DFT results

With HSE06-D3(BJ)//r²SCAN+rVV10, we obtain for the reaction O-SiH(NMe2)2* → O-SiH2(NMe2)* + MeN=CH2 (β-hydride elimination; following O-H* + SiH(NMe2)3 → O-SiH(NMe2)2* + HNMe2; the grafted Si is bonded to one O of the surface) on amorphous SiO2 with a surface OH concentration of 4.1 per nm² (1.45 nm² cell) (remark: not checked against measurements; one patch of a glass that a learned potential made) an energy barrier of 3.12 eV and a ΔE‡_rev (adsorbed products) of 1.54 eV.
Calculations on a vacant zirconium site in Al3Zr4 (P6/mmm) (site of multiplicity 2 and symmetry -6m2) with PBEsol + dilute-defect thermodynamics (remark: the same calculation in r2SCAN missed its lab check on diffusion in compounds) yield an apparent activation energy of defect formation at 300 °C in the perfectly stoichiometric compound of 3.67 eV, an effective formation energy at 300 °C with 0.2 at.% excess Al of 3.07 eV and an effective formation energy at 300 °C with 0.2 at.% excess Zr of 4.28 eV.
Calculations on the gas-phase reaction ReO3(OMe) → ReO3 + OMe with PBE0-D3(BJ) yield a R(Re-O_LG) in the reactant, LG = leaving group of 1.838 Å, a total WMBO to the leaving ligand of 0.84, an inverse compliance constant of the breaking bond of 482 N/m, a Bader charge of the leaving ligand in the reactant of -0.44 e and a ΔE_elec for dissociation into unrelaxed fragments of 425 kJ mol⁻¹.
With PBEsol + Boltzmann transport with a constant mean free path, we obtain for LaNi4B (P6/mmm) (r2SCAN structure) (remark: the same calculation in r2SCAN missed its lab check; so anisotropic that a polycrystal's value can lie far from the mean) an apparent Hall density at T = 295 K based on the magnitude of the average RH of 2.01 ×10²² cm⁻³ and a Hall mobility at 295 K divided by the mean free path in nm of 1.86 cm²/Vs.
With CCSD(T)//ωB97X-D3(BJ), we obtain for gaseous SiClBr (name: bromochlorosilylene) (remark: not checked against measurements) a vertical EA of 1.04 eV, an EA_ad of 1.32 eV and a vertical detachment energy of the anion of 1.53 eV.
With RPBE + transition-state theory with r²SCAN vibrations, we obtain for the Al vacancy on Al-terminated D023 Al3Zr(110) (ideal cut, lowest-energy termination) (remark: the same calculation in r2SCAN missed its lab check on pure metals' adatoms) a log₁₀(D∥ / cm² s⁻¹) of the defect at 300 °C, parallel to [-110] of -11.5, a log10 of the mass-transfer surface diffusivity δs·Ds in cm^3/s along [-110] at 100 °C, stoichiometric composition of -33.1, a log10 of the mass-transfer surface diffusivity δs·Ds in cm^3/s along [-110] at 300 °C, stoichiometric composition of -24.8 and a log10 of the mass-transfer surface diffusivity δs·Ds in cm^3/s along [-110] at 400 °C, stoichiometric composition of -22.4.
Calculations on the initial uptake of MoOF4 after the inhibitor bis(dimethylamino)dimethylsilane (100 Pa; a full layer wherever it stays) on bare Mo(110) vs. a-SiO2 (4.1 OH/nm²) (precursor at 10 Pa) with transition-state theory on rev-vdW-DF2//r²SCAN+rVV10 (no better than guessing on published processes) (remark: this method missed its lab check on sticking probabilities; first steps on ideal surfaces, not a film's selectivity; one patch of a glass that a learned potential made; the slab has a lower form; this approach missed its lab check on selectivity; uptake on Mo(110) is rough) yield a log10 of the ratio of the uptake rate on Mo(110) to that on SiO2 at 250 °C of 8.8.
With r2SCAN meta-GGA, we obtain for V_O with 2 added H near the a-HfO2/a-InGa3Zn2O8 interface (0.2 Å into the amorphous HfO2 from interface 1) (remark: one site in one model; includes a wider rearrangement of the stack; a lower structure may be missing; the passivant doesn't stay bonded at the defect; not checked against measurements) a reaction energy of passivation with H2 as the atomic reservoir, EF at midgap of amorphous InGa3Zn2O8 (negative if exothermic) of -2.88 eV.
Calculations on the band of the bend of OH bonded to two Hf (the higher in wavenumber of 2 such; 2 modes per cell) at the reacting site before the step O-H* + HfBr4 → O-HfBr3* + HBr on hydroxylated m-HfO2(-111) with 2.3 terminal and 2.3 bridging OH groups per nm² (1.3 nm² cell) with r²SCAN+rVV10 (remark: not checked against measurements) yield an IR intensity per cell with the field normal to the surface of 2.1 km/mol.
Calculations on interstitial Fe in 3R-MoS2 (R3m) with DD-RSH-CAM (remark: a lower state may be missing; a further charge may be stable; this method missed its lab check) yield a most positive stable charge of 2 e and a lowest stable charge state of 0.00 e.
Calculations on wurtzite Al0.67Sc0.33N with Mg on 6.25% of the cation sites and compensating vacancies on 2.08% of the N sites (stress-free, one quasi-random Al29Sc16Mg3N47 cell, uniform polarization reversal through the layered hexagonal structure) with HSE06 on r²SCAN+rVV10 geometries yield a calculated bandgap (at the transition state) of 1.2 eV.
Calculations on gaseous Htfac⁻ (doublet, anion of: trifluoroacetylacetone (enol)) with ωB97X-D3(BJ) yield a d(O-H) of 1.020 Å, a r_min(C–H bond) of 1.091 Å and a longest C-H bond of 1.105 Å.
With rev-vdW-DF2, we obtain for SiF adsorbed on Mo(110) (1.12 nm² cell) (remark: at best metastable in rev-vdW-DF2) a mean formation energy per adsorbate at 14.3 per nm², referenced to HF(g), SiH4(g) and H2(g) of -1.95 eV.
Calculations on a free-standing [0001] NW (diameter 0.79 nm) of Pd2Si (P-62m) (12 atoms per repeat, as Pd8Si4, 300 K, current along the wire) with PBEsol on rescaled r²SCAN geometries (remark: not checked against measurements; very sensitive to the Fermi level) yield a G_ball of 2.89 G₀, a ballistic conductance normalised to cross-sectional area of 0.468 ×10¹⁵ S/m², a ballistic conductance per unit area relative to bulk of 0.980 and a conductivity relative to bulk at the same constant relaxation time of 0.434.
Calculations on CH3NH2* dissociation to CH3* + NH2* on β-Mo2N(001) (Mo/N termination) with optB88-vdW//rev-vdW-DF2 (remark: not checked against measurements) yield a reaction energy for separately adsorbed reactants and products of -0.42 eV.
Calculations on a 3-layer stack of GaSe in AbbA BccB CbbC stacking (sites lettered from the bottom, anions in capitals) with optB86b-vdW (remark: not checked against measurements) yield an interlayer gap d between layers 1 and 2 from the bottom, measured between facing atomic planes of 3.210 Å and an interlayer gap d between layers 2 and 3 from the bottom, measured between facing atomic planes of 3.248 Å.